Computed values

Within r2SCAN+rVV10 shifted to the HSE06 gap, trigonal W2MoSe2S4 in P3m1 is found to have a refractive index perpendicular to the c axis at 589 nm of 4.63 and an index of refraction along c at a wavelength of 589 nm of 3.11.
Within r2SCAN+U shifted to the HSE06 gap, triclinic MgAl2VO6 in P1 is found to have a n at 589 nm along the indicatrix axis 33° from the crystallographic c axis of 1.93, a n (λ = 589 nm, E at 24° to b) of 1.97 and a n (λ = 589 nm, E at 23° to a) of 2.05.
monoclinic BaYbI4 in P2/m was studied in r2SCAN shifted to the HSE06 gap with spin–orbit coupling, where its n(589 nm) for E ⊥ bc equals 1.88, its refractive index along the b axis at 589 nm equals 2.05 and its index of refraction along c at a wavelength of 589 nm equals 2.08.
monoclinic K3InPa2Te6 in C2/m was studied in r2SCAN+rVV10 shifted to the HSE06 gap, where its n at 589 nm along the indicatrix axis 20° from the crystallographic c axis equals 2.64, its n (λ = 589 nm, E at 37° to a) equals 2.81 and its n (λ = 589 nm, E at 20° to b) equals 3.12.